DFT results

| Formula | Symmetry | System | Functional | Theoretical E_gap [eV] |
|---|---|---|---|---|
| Mn2Ga5 | P4/mbm | +3.6% biaxial strain in the (110) plane | HSE06 | 0.0 |
| SbSeCl | Cm | - | HSE06+D3(BJ) | 1.6 |
| orthorhombic Cd1 Ga1 Mg1 Ti1 | Pmmm | - | HSE06 | 0.0 |
| K2LaYO4 | P2/m | - | SCAN0 | 6.1 |
| orthorhombic In3 Pd4 Sb1 | Cmmm | on the lattice of Au4In3Sb | PBEsol | 0.0 |
| La4Zn4Al3In | Pm | -2.25% uniaxial strain along [100], other dimensions held | HISS | 0.0 |
| NbW5Mo | Fmm2 | +2% biaxial strain in the (010) plane | HSE03 | 0.0 |
| monoclinic C7H5F2NO | P2_1 | at 2 GPa | HSE06+D3(BJ) | 4.6 |